DFT-r2SCAN predicts that the (112) surface of WNiBe [Imma, no. 74] (without spin polarization) has an E_surf of 3.27 J/m2.
DFT-r2SCAN gives Sr2Al8C7 [R-3m, no. 166] a ΔEf of -0.20 eV atom⁻¹.
DFT-r2SCAN gives FeB3 [C2/m, no. 12] a volume of 7.4 Å³ per atom.
HISS predicts that Sr23HgSi8O40 [P2, no. 3] has a calculated HISS band gap of 4.94 eV.
DFT-r2SCAN gives NaHf3N4 [P63mc, no. 186] a shear elastic modulus of 108 GPa and a Young modulus of 265 GPa.
vdW-DF-cx gives Ti2Bi2N [R-3m] a ΔEf of -0.88 eV atom⁻¹.
DFT-r2SCAN gives Tl2Si3O7 [P-421m, no. 113] a bulk elastic modulus of 54 GPa.
DFT-PBEsol gives Sc6Hf2WC8 [P-31m, no. 162] (compare: mixture) a PBEsol equilibrium volume of 12.77 Å³ per atom and an E_f (PBEsol) of -0.599 eV atom⁻¹.
DFT-r2SCAN gives the (100) surface of Gd7HfV7SiO32 [Fmm2, no. 42] an E_surf of 0.46 J/m2.
DFT-PBEsol gives Mg13Cd4Al12 [I-43m, no. 217] a shear elastic modulus of 25 GPa and a Young modulus of 65 GPa.
DFT-r2SCAN gives K3VO4 [Pnma] a net magnetic moment μ of 0.00 μ_B/atom.
DFT-r2SCAN predicts that the (210) surface of NiPtSi [Pnma, no. 62] (slab: large) has a H adsorption energy (r2SCAN) of -0.50 eV, a CO adsorption energy (r2SCAN) of -1.61 eV and an atomic hydrogen adsorption energy minus CO adsorption energy from the r²SCAN meta-GGA of 1.11 eV.
DFT-r2SCAN gives ZnAlCrS4 [P4122, no. 91] a calculated E_gap of 2.09 eV.
G0W0 from r2SCAN gives V2W3O14 [P1, no. 1] a calculated G₀W₀ quasiparticle band gap of 3.05 eV.
DFT-r2SCAN gives K7La5H2O10 [R-3m, no. 166] a ΔEf of -2.43 eV atom⁻¹.
DFT-r2SCAN gives Nb5Ru3 [Im-3m, no. 229] a shear elastic modulus of 81 GPa and a Young modulus of 217 GPa.
DFT-r2SCAN gives the (110) surface of KCuGe [P213, no. 198] an E_surf of 0.52 J/m2.
DFT-r2SCAN predicts that ScSi [I41/amd, no. 141] has a calculated E_gap of 0.00 eV. When ScSi (Cmcm) is measured, the band gap is 0 eV (metallic, no gap).
DFT-r2SCAN gives Sc2TaAgC2 [P63/mmc, no. 194] a bulk elastic modulus of 130 GPa.
the study of doping limits (r2SCAN, against HSE06's band edges) gives Ba3SrO4 [R-3m, no. 166] a p-type dopability limit above the valence band edge of 0.40 eV and an E_CBM − E_pin for n-type doping of -0.57 eV.
r2SCAN+rVV10 gives Li5Tl4Ag4Zn2In5S20 [I-4] a ΔEf of -0.72 eV atom⁻¹.
DFT-r2SCAN predicts that the (112) surface of SmWN3 [Pna21, no. 33] (remark: may be polar) has an E_surf of 1.66 J/m2.
DFT-HSE06 gives Be4ZrN4 [Cmcm, no. 63] a valence-band Nv*K* at the HSE06 level of 2.8, a smallest principal hole effective mass (HSE06) of 1.11 m0, a HSE06-calculated hole mass mh along the highest-mass direction of 1.74 m0, a HSE06 minimum direct VB1–VB2 splitting near the VBM of 0.02 eV, an assured hole Fermi surface complexity factor (HSE06) of 1.0 and an assured hole density-of-states effective mass (HSE06) of 1.11 m0.
DFT-r2SCAN predicts that Pb2ZnSeF4 [Pmn21] has a ΔEf of -2.10 eV atom⁻¹.